Crystal; Space group; Case; Theory; Remark; Result
Au; Fm-3m; intrinsic stacking fault on (111), under 3% compressive strain along the plane's normal, counting the work against that constant stress; DFT (r2SCAN); rough; normal displacement across the fault (positive for expansion) 0.05 Å
Hf; P63/mmc; I3 (T2) stacking fault on (0001); DFT (r2SCAN); rough; normal displacement across the fault (positive for expansion) 0.11 Å
SiC; F-43m; coherent twin boundary with (111) as the twin plane, rotation twin, with 2×10²⁰ conduction electrons per cubic centimetre; DFT (r2SCAN); -; normal displacement across the fault (positive for expansion) 0.008 Å
CdTe; F-43m; extrinsic SF on (111); DFT (r2SCAN); -; "normal displacement across the fault (positive for expansion) 0.021 Å; −eΔφ across the fault, going toward the cation face (φ = electrostatic potential) 0.015 eV"
Sc; P63/mmc; coherent twin boundary with (10-11) as the twin plane; DFT (r2SCAN); rough; normal displacement across the fault (positive for expansion) 0.02 Å
MoSi2; I4/mmm; stacking fault with (110) as the fault plane, R = 1/4[1-11], in-plane biaxial strain ε = −2%; DFT (r2SCAN); rough; normal displacement across the fault (positive for expansion) -0.05 Å
CdSe; P63mc; (0001) intrinsic stacking fault with ...ABABCACA... stacking; DFT (r2SCAN); -; "normal displacement across the fault (positive for expansion) 0.003 Å; −eΔφ across the fault, going toward the cation face (φ = electrostatic potential) -0.054 eV"
CdS; P63mc; inversion domain boundary of the type IDB* on (10-10), under 3% tensile strain along the plane's normal, counting the work against that constant stress; DFT (r2SCAN); -; normal displacement across the fault (positive for expansion) 0.10 Å
InAs; P63mc; I3 (T2) fault on the (0001) plane; DFT (r2SCAN); -; "normal displacement across the fault (positive for expansion) -0.025 Å; −eΔφ across the fault, going toward the cation face (φ = electrostatic potential) -0.025 eV"
AlAs; F-43m; (111) intrinsic stacking fault, p = 10×10²⁰ cm⁻³; DFT (r2SCAN); -; normal displacement across the fault (positive for expansion) 0.03 Å
Os; P63/mmc; I1 stacking fault on (0001), under 2% tensile biaxial strain in the plane; DFT (r2SCAN); rough; normal displacement across the fault (positive for expansion) 0.04 Å
BeO; P63mc; inversion domain boundary of the type IDB* on (10-10), under 3% tensile strain along the plane's normal, counting the work against that constant stress; DFT (r2SCAN); -; normal displacement across the fault (positive for expansion) 0.031 Å
(111) intrinsic stacking fault in a random fcc Cu0.75Pd0.25 alloy; -; without solute segregation; DFT (r2SCAN); rough; rigid-body expansion along the fault-plane normal 0.02 Å
GaSb; F-43m; (111) intrinsic stacking fault, p = 2×10²⁰ cm⁻³; DFT (r2SCAN); -; normal displacement across the fault (positive for expansion) 0.056 Å
the midpoint of the slip by 1/2[1-11] on (110) in a random bcc Mo0.667Re0.333 alloy; -; without segregation; DFT (r2SCAN); rough; rigid-body expansion along the fault-plane normal 0.14 Å
AlN; P63mc; (0001) intrinsic stacking fault with ...ABABCBCB... stacking, n = 10×10²⁰ cm⁻³; DFT (r2SCAN); -; normal displacement across the fault (positive for expansion) -0.001 Å
(111) intrinsic stacking fault in a zinc-blende Cd0.917Zn0.083Te random alloy; -; without solute segregation; DFT (r2SCAN); -; rigid-body expansion along the fault-plane normal 0.018 Å
InN; P63mc; I2 stacking fault on (0001), under 3% compressive strain along the plane's normal, counting the work against that constant stress; DFT (r2SCAN); -; "normal displacement across the fault (positive for expansion) 0.058 Å; −eΔφ across the fault, going toward the cation face (φ = electrostatic potential) -0.273 eV"
InP; P63mc; four-layer cubic inclusion on (0001), both boundaries taken together; DFT (r2SCAN); -; "normal displacement across the fault (positive for expansion) -0.035 Å; −eΔφ across the fault, going toward the cation face (φ = electrostatic potential) -0.055 eV"
(111) intrinsic stacking fault in a zinc-blende Cd0.5Zn0.5Te random alloy; -; without solute segregation; DFT (r2SCAN); -; rigid-body expansion along the fault-plane normal 0.023 Å
V; Im-3m; coherent twin boundary with (112) as the twin plane, offset in-plane from the ideal structure, fixed normal stress giving 3% compressive strain along the normal, incl. work against it; DFT (r2SCAN); rough; normal displacement across the fault (positive for expansion) 0.01 Å
Al; Fm-3m; extrinsic SF on (111); DFT (r2SCAN); rough; normal displacement across the fault (positive for expansion) 0.04 Å
Ag; Fm-3m; extrinsic SF on (111); DFT (r2SCAN); rough; normal displacement across the fault (positive for expansion) 0.02 Å
Ge; Fd-3m; (111) intrinsic stacking fault, compressed by 3% perpendicular to the plane, with the work term for that constant stress included; DFT (r2SCAN); -; normal displacement across the fault (positive for expansion) 0.048 Å
the midpoint of the slip by 1/3[1-100] on (0001) in a random hcp Ru0.917W0.083 alloy; -; without segregation; DFT (r2SCAN); rough; rigid-body expansion along the fault-plane normal 0.10 Å
TiSi2; P6222; stacking fault on (0001), with a shift of 1/6[2-1-10]; DFT (r2SCAN); rough; normal displacement across the fault (positive for expansion) -0.04 Å
AlP; F-43m; antiphase boundary on (112), after sliding sideways from the ideal structure, mean of two inequivalent boundaries; DFT (r2SCAN); -; normal displacement across the fault (positive for expansion) 0.082 Å
GaAs; F-43m; coherent twin boundary with (111) as the twin plane, rotation twin, p = 10×10²⁰ cm⁻³; DFT (r2SCAN); -; normal displacement across the fault (positive for expansion) 0.023 Å
Pt; Fm-3m; coherent twin boundary with (111) as the twin plane, ε_xx = ε_yy = +2%, with x and y in the plane; DFT (r2SCAN); rough; normal displacement across the fault (positive for expansion) 0.03 Å
(111) intrinsic stacking fault in a random fcc Ag0.5Au0.5 alloy; -; without solute segregation; DFT (r2SCAN); rough; rigid-body expansion along the fault-plane normal 0.03 Å
I_2 stacking fault on the (0001) plane of a chemically disordered hcp Ru0.917Pt0.083 alloy; -; without solute segregation; DFT (r2SCAN); rough; rigid-body expansion along the fault-plane normal 0.08 Å
Zr; P63/mmc; I2 stacking fault on (0001), under 2% compressive biaxial strain in the plane; DFT (r2SCAN); rough; normal displacement across the fault (positive for expansion) 0.04 Å